Simulation summary

(010)-oriented Ga3Y14NaS12 surface in Cm, no. 8 | DFT (r2SCAN) (remark: on the NaY4GaS4 side of (010), N next to Y, H to Ga and Y) | NH3 dissociation barrier relative to the adsorbed molecule at the r2SCAN level: 0.84 eV | DFT-r2SCAN transition-state energy for bond cleavage in NH3: -0.13 eV | r2SCAN energy of NH3 fragments coadsorbed on neighboring sites: -1.13 eV
Ge2Ta2O9 in C2/c, (010) surface | DFT (r2SCAN) | surface energy γ: 1.02 J m-2
Zr6N in P-31m | DFT (r2SCAN) | volume: 20.7 Å³ per atom
HfSnO3 in P21/c, (100) surface | DFT (r2SCAN) | ionization potential (IP): 5.35 eV
Al6Cd4Te13 in I-43m, no. 217 | r²SCAN+rVV10 | formation energy from the elements: -0.37 eV per atom
Pb2Rh in I4/mcm, no. 140 | DFT (r2SCAN) | magnetization M: 0.00 μB per atom
W2V2O11 in P-1, no. 2 | r²SCAN+D4 | formation energy from the elements: -2.40 eV per atom
Be8CaN6 in C2/m, no. 12 | DFT (r2SCAN) | magnetization M: 0.00 μB per atom
AlZn2NaO4 in Pmn21, no. 31 | hybrid DFT (HSE06) | volume: 12.0 Å³ per atom
BeMg20Se20S in P1, no. 1 | HSEsol | volume: 25.2 Å³ per atom
kotulskite (PdTe) | DFT (r2SCAN) | B_0: 105 GPa
Ga24NbB7N32 in P1 | hybrid DFT (HSE06) (remark: the magnetic order is undecided) | max. atomic moment: 0.80 Bohr magnetons | μ_0M_s: 0.03 T